1. In2TeSe in R-3m, Cl substituting for Se, 1 in 7: mBEEF (remark: doubtful: it includes the strain energy of another functional's geometry) substitution energy -0.5 eV
2. Ti2Co in I4/mcm, (100) surface, 8.7 Å film: GGA-PBEsol surface energy σ 2.4 J m-2
3. Bi2Te3 in R3m, sheet, 3 layers: rVV10 (remark: doubtful) ionization potential (IP) 5.2 eV [observed: Bi2Te3 (R-3m): ionisation energy = 5.3 eV (photoemission threshold)]
4. tetragonal MnFe2Ni in P4mm, No. 99: GGA-PBEsol (remark: doubtful) DOS near E_F (about ±0.4 eV) 1.240 states/eV per atom, DOS spin polarization near E_F 17.32 %, highest spin moment of any atom 1.945 μ_B
5. orthorhombic MnFe3Ni in Fmm2, No. 42: r²SCAN DOS near E_F (about ±0.4 eV) 0.864 states/eV per atom, DOS spin polarization near E_F -23.91 %, highest spin moment of any atom 3.089 μ_B
6. tetragonal Ga4AlSb5 (100) surface in I-4, No. 82, 4.8 Å thick film: HSE ionization potential (IP) 4.6 eV
7. BaPd2Al5 in Immm, (010) surface, 14.6 Å film: r²SCAN surface energy σ 1.1 J m-2
8. cubic YbNi2Sn in Pm-3m, No. 221: PET-OMat-S (machine-learned potential) formation energy from the elements -0.4 eV/atom
9. tetragonal YRhNiB2C in I-4m2, No. 119: MACE-MPA-0 (machine-learned potential) volume per atom 12 Å^3/atom
10. cubic Sr6AlInO2 in Fm-3m, No. 225: GGA-PBEsol polycrystalline longitudinal elastic wave velocity v_l 4.081 km/s, polycrystalline shear wave velocity 2.236 km/s, θ_D from the mean sound velocity 247.1 K
11. Fe2Al in I41/amd, (001) surface, 22.3 Å film: MEAM (force field) surface energy σ 1.8 J m-2
12. cubic La2CrGa6 in Fm-3m, No. 225: GGA-PBEsol (remark: not the ground state) volume per atom 19 Å^3/atom
13. δ′-dititanium nitride, Rh_Ti, 1/20 substitution: vdW-DF2 DOS near E_F (about ±0.4 eV) 0.634 states/eV per atom
14. monoclinic Ba3Pd3Cu in C2/m, No. 12: r²SCAN volume per atom 28 Å^3/atom
15. tetragonal HfTi2V2N5 (110) surface in I4/mmm, No. 139, 4.2 Å thick film: r²SCAN DOS near E_F (about ±0.2 eV) 0.531 states/eV per atom
16. monoclinic NiS6F2 in C2/m, No. 12, Cl_F, 1/8 substitution: B3LYP computed largest eigenvalue gap in the neighborhood of the Fermi level 2.903 eV, computed electronic gap between occupied and empty levels 2.903 eV